DFT results

When Fe_Mo in cubic MoNi5 [No. 216] (1 out of 4) is calculated with PBEsol+SOC, the density of states within about 0.4 eV of the Fermi level is 1.083 states/eV per atom, the net spin moment of the cell is 5.54 μB, the largest spin moment on one atom is 3.168 μB and the largest orbital moment on one atom, in size is 0.050 μB.

When v_Ge^{×} in trigonal Pd6Ge2S [No. 157] (pure-element reservoirs, 27-atom supercell) is calculated with r2SCAN meta-GGA, the formation energy is 1.41 eV.

When monoclinic Cu2CoIrS4 [No. 6] is calculated with SevenNet-0 (machine-learned potential), the transverse speed of sound in a polycrystal is 1.798 km/s and the elastic Debye temperature is 233.2 K.

When a (0 1 0)-oriented surface of orthorhombic SrMgAgAl2 [No. 44] (6.8 Å slab) is calculated with HSE12s, the work function is 3.53 eV.

We ran r2SCAN meta-GGA on Se_P in orthorhombic B4N3P [No. 38] (1 out of 8) and found that its substitution energy is 3.66 eV.

We ran HSE06 hybrid DFT on Cd substituting for In in Ti4InN [P21/m] (1 in 4) and found that its density of states within about 0.4 eV of the Fermi level is 0.547 states/eV per atom.

We ran DFT (PBEsol) on v_C^{×} (5-fold site) in rhombohedral Hf6C5 [No. 166] (supercell of 33 atoms, under carbon-rich conditions) and found that its formation energy is 0.80 eV.

We ran r2SCAN+D3(BJ) on a 2D slab of trigonal RhTeBr [No. 156] (4L) and found that its mean distance to the nearest neighbour is 2.598 Å, its height between the outermost atoms is 21.73 Å and its mean spacing of the layers is 6.263 Å.

We ran HSE06 hybrid DFT on monoclinic Zn4Si3GeAs8 [No. 5] (remark: doubtful: it includes the strain energy of another functional's geometry) and found that its formation energy is -0.22 eV/atom.

We ran r2SCAN+SOC on a (0 1 0)-oriented surface of orthorhombic WPt5 [No. 65] (11.7 Å slab) and found that its density of states within about 0.2 eV of the Fermi level is 0.983 states/eV per atom.

When orthorhombic Ba4Y4Sb3As [No. 38] is calculated with MACE-MPA-0 (machine-learned potential), the highest zone-centre vibration of the computed cell is 136.3 cm⁻¹ and the energy of mixing from BaYAs and BaYSb in the I4/mmm structure is 3.418 meV/atom.

When Mn substituting for Pt in PtNiCu2Al6 [Cm] (1 in 4) is calculated with r2SCAN meta-GGA, the substitution energy is 2.55 eV.

When rhombohedral Ca3Cu7Zn2 [No. 166] is calculated with r2SCAN meta-GGA, the lattice constant a is 5.195 Å, the lattice constant c is 25.05 Å, the density is 5.921 g/cm³, the mean distance to the nearest neighbour is 2.642 Å and the mean distance from Zn to its 6 nearest neighbours is 2.539 Å.

When v_In^{×} (next to 1 Ga, 7 In and 5 Mg) in rhombohedral Mg6In8Ga [No. 148] (pure-element reservoirs, 30-atom supercell) is calculated with DFT (PBEsol), the formation energy is 0.41 eV.

We ran mBEEF on YCuP [P63/mmc] and found that its density of states within about 0.4 eV of the Fermi level is 0.428 states/eV per atom.

When Cd4As5P3 [P1] is calculated with HSE06 hybrid DFT, the formation energy is -0.15 eV/atom.

When Mg_Zn^{×} in orthorhombic Mg4LaZn [No. 51] (pure-element reservoirs, 24-atom supercell) is calculated with optB86b-vdW (remark: doubtful: it includes the strain energy of another functional's geometry), the formation energy is 0.78 eV.

When tetragonal MnCo2Ge [No. 123] is calculated with r2SCAN meta-GGA, the bulk modulus is 207 GPa.

When a neutral Sb vacancy in La5Pb3Sb [P63/mcm] (36-atom cell, from the pure elements) is calculated with r2SCAN meta-GGA, the formation energy is 2.21 eV.

We ran DFT (PBEsol) on the (010) surface of Zr2CoS4 [Cm] (5.4 Å film) and found that its magnetic moment is 0.24 μB/atom.

When a (0 1 0)-oriented surface of monoclinic Hg2ZnSeTe2 [No. 8] (6.6 Å slab) is calculated with r2SCAN meta-GGA, the calculated smallest direct gap is 1.315 eV.

When v_Pt^{×} in cubic MgTiPtPd [No. 216] (pure-element reservoirs, 32-atom supercell) is calculated with r2SCAN+rVV10+SOC (remark: doubtful: it includes the strain energy of another functional's geometry), the formation energy is 2.66 eV.

When a neutral Al-on-Ta antisite in TaIrCoAl [P4mm] (32-atom cell) is calculated with r2SCAN meta-GGA, the mean outward shift of the defect site's first shell of neighbours is -0.022 Å and the largest shift of a host atom is 0.043 Å.

We ran r2SCAN meta-GGA on orthorhombic Sr2Si2S3O3 [No. 69] and found that its mean distance from S to its 2 nearest neighbours is 2.392 Å.